{"compound": "a-InGaZnO4", "system": "Zn atom (bonded to 4 O; 2.82 Å from the defect) at interstitial H (charge +1; as a hydroxyl; nearest metals Ga at 2.4 Å, Zn at 2.4 Å, Zn at 2.5 Å, Zn at 2.8 Å and Ga at 2.9 Å)", "method": "DFT-r2SCAN", "remark": "such values missed their lab check; a learned potential made the glass", "⁶⁷Zn quadrupolar coupling constant C_Q [MHz]": 23.9, "electric field gradient asymmetry parameter": 0.05}